LAK on r2SCAN geometries run on a-InGaZnO4 obtained at a quenching rate of 270 K ps⁻¹, O atom (neighbours Ga at 1.84 Å (which has 4 O), In at 2.09 Å (4 O), In at 2.17 Å (5 O); 3.3 Å from the defect) at an O vacancy holding one H (charge 0; as H on metal; the missing O was bonded to 2 In, 1 Ga and 1 Zn; nearest metals In at 2.1 Å, Zn at 2.2 Å, In at 2.3 Å, Ga at 3.2 Å and Ga at 3.4 Å) (remark: a learned potential made the glass; it may ionize in a larger cell; this form is never the stable one in HSE06) finished: net s spin on the atom (in its PAW sphere) = 0.012 electrons, net p spin on the atom (in its PAW sphere) = 0.076 electrons